First-principles data

* CuMnO3 (Cm): r²SCAN density 6.01 g/cm³, energy above competing phases 80 meV/atom, cohesive energy 4.56 eV/atom